First-principles data

crystal	case	theory	remark	¹⁷⁷Hf isotropic hyperfine parameter a_iso [MHz]	¹⁷⁷Hf anisotropic hyperfine parameter b (A∥ = a + 2b) [MHz]
baddeleyite-type HfO2	complex formed by sulfur at the oxygen position and an interstitial copper atom (S_O–Cu_i), charge 0, spin 1/2, on the O site with 3 Hf at a mean 2.08 Å, about C1 symmetry, nucleus: Hf with 7 O at 2.08 to 2.25 Å and 1 Cu at 2.84 Å, 2.84 Å from the atom with the most spin	HSE06	hardly checked against measurements for such a metal; this charge is never the stable one; the orbital term is left out, and may be large; the isotropic part lacks core polarization	-7.11	2.76